| Crystal | Space group | Method | Remark | Result |
|---|---|---|---|---|
| trigonal AlIn2P2As | P3m1 | DFT-r2SCAN | - | calculated maximum gap around the Fermi energy 1.063 eV; calculated E_gap (HOMO-LUMO) 1.063 eV |
| monoclinic Sn2Cd2Ag3CuSe8 | C2 | WC | doubtful: it includes the strain energy of another functional's geometry | excess enthalpy over a mechanical mixture of I-42m Cu2CdSnSe4 and I-42m Ag2CdSnSe4 1.601 meV atom⁻¹ |